Calculated properties

1. MgSn2GeO4 (space group Pm): PBE0 (remark: doubtful: it includes the strain energy of another functional's geometry) ΔH_mix relative to MgSn3O4 (Amm2) and MgGe3O4 (Amm2) 6.374 meV per atom